Task: estimate the r2SCAN result for orthorhombic perovskite magnesium titanium trioxide [Pnma].
Answer: nearest neighbours (Ti–O) 1.94 Å and nearest neighbours (Mg–O) 2.04 Å

Task: estimate the r2SCAN result for CeV2Al20 [Fd-3m].
Answer: nearest neighbours (V–Al) 2.56 Å, nearest neighbours (Al–Al) 2.70 Å and nearest neighbours (Ce–Al) 3.12 Å

Task: estimate the r2SCAN result for SrCo2Ga [P63/mmc].
Answer: nearest neighbours (Co–Ga) 2.41 Å and nearest neighbours (Sr–Co) 2.89 Å

Q: What does r2SCAN+rVV10 give for NO2F [P21/c]?
A: The nearest neighbours (N–O) is 1.17 Å and the nearest neighbours (N–F) is 1.50 Å.